{"formula": "zinc-blende boron arsenide", "case": "P incorporated on the B sublattice (PB), 1 × 10²⁰ cm⁻³ defects in the +1 charge state, 1 unpaired electron each, excluding scattering by free carriers", "xc": "HSE06 (partly with r2SCAN force constants) + T-matrix and Boltzmann transport", "remark": "the same calculation in r2SCAN missed its lab check on dopants that give free carriers; leaves out scattering by the defect's spin or reorientation; rough, as its electronic state depends on the k-points", "thermal conductivity (lattice part, 200 K) [W/mK]": 141, "thermal conductivity (lattice part, 400 K) [W/mK]": 109, "thermal conductivity (lattice part, 600 K) [W/mK]": 92.3}
{"formula": "4H-silicon carbide", "case": "Cd incorporated on the Si sublattice (CdSi), 4H, hexagonal silicon site, -2 charge state, defect density 1e20 cm⁻³, electron-phonon scattering neglected, isotropic average", "xc": "r2SCAN + T-matrix and Boltzmann transport", "remark": "this method missed its lab check on dopants that give free carriers; the defect's scattering is probably a little low", "thermal conductivity (lattice part, 200 K) [W/mK]": 244, "thermal conductivity (lattice part, 400 K) [W/mK]": 124, "thermal conductivity (lattice part, 600 K) [W/mK]": 87.2}
{"formula": "cubic BN", "sg": "F4̄3m", "case": "zinc-for-boron substitution, q = +1, S = 2/2, without phonon–carrier scattering, n_def = 1×10²⁰ cm⁻³", "xc": "r2SCAN + T-matrix and Boltzmann transport", "remark": "this method missed its lab check on dopants that give free carriers; the defect's scattering is probably a little low; leaves out scattering by the defect's spin or reorientation; rough, as its spin state depends on the k-points; sensitive to a small gap between the defect's levels", "thermal conductivity (lattice part, 200 K) [W/mK]": 446, "thermal conductivity (lattice part, 400 K) [W/mK]": 274, "thermal conductivity (lattice part, 600 K) [W/mK]": 236}
{"formula": "ZnInGaO4", "sg": "R3m", "case": "V on In's site, ordered model, charge +2, no free-carrier scattering, 1e20 defects/cm³, averaged over directions", "xc": "PBEsol (partly with r2SCAN force constants) + T-matrix and Boltzmann transport", "remark": "the same calculation in r2SCAN missed its lab check on dopants that give free carriers; the defect's scattering is probably a little low; the change in the bonds probably reaches beyond the atoms calculated; the real, disordered material conducts heat much less well", "thermal conductivity (lattice part, 200 K) [W/mK]": 26.7, "thermal conductivity (lattice part, 400 K) [W/mK]": 12.8, "thermal conductivity (lattice part, 600 K) [W/mK]": 8.52}
{"formula": "α-alumina", "case": "vacancy on O's site, neutral defects, 1 × 10²⁰ cm⁻³, directionally averaged", "xc": "PBEsol (partly with r2SCAN force constants) + T-matrix and Boltzmann transport", "remark": "the same calculation in r2SCAN missed its lab check; a lower structure may have been missed; this charge state may not be the stable one", "thermal conductivity (lattice part, 200 K) [W/mK]": 58.3, "thermal conductivity (lattice part, 400 K) [W/mK]": 23.3, "thermal conductivity (lattice part, 600 K) [W/mK]": 15.1}
{"formula": "diamond (carbon)", "case": "Ti substitutional (TiC), neutral point defects, number density 1·10²⁰ cm⁻³", "xc": "HSE06 (partly with r2SCAN force constants) + T-matrix and Boltzmann transport", "remark": "the same calculation in r2SCAN missed its lab check; from a small supercell, whose images affect the defect strongly", "thermal conductivity (lattice part, 200 K) [W/mK]": 1170, "thermal conductivity (lattice part, 400 K) [W/mK]": 493, "thermal conductivity (lattice part, 600 K) [W/mK]": 416}
{"formula": "cubic aluminum phosphide", "case": "vacancy on P's site, charge state +3, free-carrier scattering neglected, defect concentration 1 × 10²⁰ cm⁻³", "xc": "HSE06 (partly with r2SCAN force constants) + T-matrix and Boltzmann transport", "remark": "the same calculation in r2SCAN missed its lab check on dopants that give free carriers; the defect's scattering is probably a little low; a lower structure may have been missed; this charge state may not be the stable one", "thermal conductivity (lattice part, 200 K) [W/mK]": 48.9, "thermal conductivity (lattice part, 400 K) [W/mK]": 29.8, "thermal conductivity (lattice part, 600 K) [W/mK]": 22.4}
{"formula": "beta-silicon nitride", "sg": "P63/m, No. 176", "case": "B incorporated on the Si sublattice (BSi), defects of charge -1 at 1×10²⁰ cm⁻³, no scattering by free electrons or holes, mean over crystal directions", "xc": "PBEsol (partly with r2SCAN force constants) + T-matrix and Boltzmann transport", "remark": "the same calculation in r2SCAN missed its lab check on dopants that give free carriers; the defect's scattering is probably a little low; this method makes the pure crystal's conductivity far too high", "thermal conductivity (lattice part, 200 K) [W/mK]": 228, "thermal conductivity (lattice part, 400 K) [W/mK]": 96.2, "thermal conductivity (lattice part, 600 K) [W/mK]": 60.1}
{"formula": "diamond cubic silicon", "sg": "Fd-3m, No. 227", "measured": "thermal conductivity = 1.45 W/(cm K) (diamond, 300 K)", "xc": "r2SCAN + Boltzmann transport (3- and 4-phonon and isotope scattering)", "remark": "only informally compared with measurements", "thermal conductivity (lattice part, 200 K) [W/mK]": 296, "thermal conductivity (lattice part, 300 K) [W/mK]": 165, "thermal conductivity (lattice part, 400 K) [W/mK]": 114, "thermal conductivity (lattice part, 600 K) [W/mK]": 69.4}
{"formula": "zinc-blende GaP", "sg": "F-43m", "case": "N on P's site, neutral, 1e20 defects/cm³", "xc": "PBEsol (partly with r2SCAN force constants) + T-matrix and Boltzmann transport", "remark": "the same calculation in r2SCAN missed its lab check", "thermal conductivity (lattice part, 200 K) [W/mK]": 108, "thermal conductivity (lattice part, 400 K) [W/mK]": 51.3, "thermal conductivity (lattice part, 600 K) [W/mK]": 32.3}
{"formula": "zinc-blende GeSi", "sg": "F-43m, No. 216", "case": "Se incorporated on the Ge sublattice (SeGe), ordered host, 1×10²⁰ defects per cm³ in charge state +2, excluding free-carrier scattering", "xc": "PBEsol (partly with r2SCAN force constants) + T-matrix and Boltzmann transport", "remark": "the same calculation in r2SCAN missed its lab check on dopants that give free carriers; from a small supercell, whose images affect the defect strongly; the real, disordered material conducts heat much less well", "thermal conductivity (lattice part, 200 K) [W/mK]": 124, "thermal conductivity (lattice part, 400 K) [W/mK]": 63.9, "thermal conductivity (lattice part, 600 K) [W/mK]": 42.3}
{"formula": "B3 aluminum arsenide", "case": "Si incorporated on the As sublattice (SiAs), charge state -1, free-carrier scattering neglected, defect concentration 1 × 10²⁰ cm⁻³", "xc": "PBEsol (partly with r2SCAN force constants) + T-matrix and Boltzmann transport", "remark": "the same calculation in r2SCAN missed its lab check on dopants that give free carriers; the defect's scattering is probably a little low", "thermal conductivity (lattice part, 200 K) [W/mK]": 76.6, "thermal conductivity (lattice part, 400 K) [W/mK]": 37.8, "thermal conductivity (lattice part, 600 K) [W/mK]": 24.1}
{"formula": "wurtzite BeO", "sg": "P63mc", "case": "Si on Be's site, neutral, 1e20 defects/cm³, averaged over directions", "xc": "r2SCAN + T-matrix and Boltzmann transport", "remark": "this method missed its lab check", "thermal conductivity (lattice part, 200 K) [W/mK]": 146, "thermal conductivity (lattice part, 400 K) [W/mK]": 108, "thermal conductivity (lattice part, 600 K) [W/mK]": 82.2}
{"formula": "zinc-blende indium phosphide", "case": "Fe incorporated on the In sublattice (FeIn), charge state 0, 5 unpaired spins, defect concentration 1e20 cm⁻³", "xc": "PBEsol (partly with r2SCAN force constants) + T-matrix and Boltzmann transport", "remark": "the same calculation in r2SCAN missed its lab check; leaves out scattering by the defect's spin or reorientation", "thermal conductivity (lattice part, 200 K) [W/mK]": 40.8, "thermal conductivity (lattice part, 400 K) [W/mK]": 21.5, "thermal conductivity (lattice part, 600 K) [W/mK]": 13.8}
{"formula": "wurtzite aluminum nitride", "case": "Ge incorporated on the Al sublattice (GeAl), defects of charge -1 at 1×10²⁰ cm⁻³, no scattering by free electrons or holes, mean over crystal directions", "xc": "PBEsol (partly with r2SCAN force constants) + T-matrix and Boltzmann transport", "remark": "the same calculation in r2SCAN missed its lab check on dopants that give free carriers; the defect's scattering is probably a little low", "thermal conductivity (lattice part, 200 K) [W/mK]": 122, "thermal conductivity (lattice part, 400 K) [W/mK]": 79.7, "thermal conductivity (lattice part, 600 K) [W/mK]": 60.7}
{"formula": "baddeleyite-type hafnium oxide", "case": "Al incorporated on the Hf sublattice (AlHf), defects of charge -1 at 1×10²⁰ cm⁻³, no scattering by free electrons or holes, mean over crystal directions", "xc": "HSE06 (partly with r2SCAN force constants) + T-matrix and Boltzmann transport", "remark": "the same calculation in r2SCAN missed its lab check on dopants that give free carriers; the defect's scattering is probably a little low; the host's anharmonic force constants fit less well than usual", "thermal conductivity (lattice part, 200 K) [W/mK]": 16.5, "thermal conductivity (lattice part, 400 K) [W/mK]": 8.47, "thermal conductivity (lattice part, 600 K) [W/mK]": 5.90}
{"formula": "cubic boron phosphide", "case": "Cu at an interstitial site (Cu_i), charge state +1, free-carrier scattering neglected, defect concentration 1 × 10²⁰ cm⁻³", "xc": "PBEsol (partly with r2SCAN force constants) + T-matrix and Boltzmann transport", "remark": "the same calculation in r2SCAN missed its lab check on dopants that give free carriers", "thermal conductivity (lattice part, 200 K) [W/mK]": 274, "thermal conductivity (lattice part, 400 K) [W/mK]": 139, "thermal conductivity (lattice part, 600 K) [W/mK]": 98.8}
{"formula": "alpha-gallium oxide", "case": "Fe at an interstitial site (Fe_i), orientation-averaged, defect charge +2, spin moment 4 μB, concentration 1·10²⁰ cm⁻³, neglecting scattering by free electrons and holes", "xc": "HSE06 (partly with r2SCAN force constants) + T-matrix and Boltzmann transport", "remark": "the same calculation in r2SCAN missed its lab check on dopants that give free carriers; the defect's scattering is probably a little low; leaves out scattering by the defect's spin or reorientation", "thermal conductivity (lattice part, 200 K) [W/mK]": 17.0, "thermal conductivity (lattice part, 400 K) [W/mK]": 8.82, "thermal conductivity (lattice part, 600 K) [W/mK]": 6.15}
{"formula": "diamond-cubic germanium", "sg": "Fd-3m, No. 227", "case": "Au at an interstitial site (Au_i), charge state +1, free-carrier scattering neglected, defect concentration 1 × 10²⁰ cm⁻³", "xc": "PBEsol (partly with r2SCAN force constants) + T-matrix and Boltzmann transport", "remark": "the same calculation in r2SCAN missed its lab check on dopants that give free carriers; the host's gap nearly or wholly closes in this functional; rough, as an atom is too loosely held to be harmonic; sensitive to a small gap between the defect's levels", "thermal conductivity (lattice part, 200 K) [W/mK]": 28.6, "thermal conductivity (lattice part, 400 K) [W/mK]": 17.6, "thermal conductivity (lattice part, 600 K) [W/mK]": 12.7}
{"formula": "bixbyite indium oxide", "case": "Li incorporated on the In sublattice (LiIn), indium site of C2 point symmetry, charge q = -2, scattering from mobile carriers omitted, [defect] = 1 × 10²⁶ m⁻³", "xc": "HSE06 (partly with r2SCAN force constants) + T-matrix and Boltzmann transport", "remark": "the same calculation in r2SCAN missed its lab check on dopants that give free carriers; the defect's scattering is probably a little low; the change in the bonds probably reaches beyond the atoms calculated; rough, as an atom is too loosely held to be harmonic", "thermal conductivity (lattice part, 200 K) [W/mK]": 15.0, "thermal conductivity (lattice part, 400 K) [W/mK]": 7.76, "thermal conductivity (lattice part, 600 K) [W/mK]": 5.52}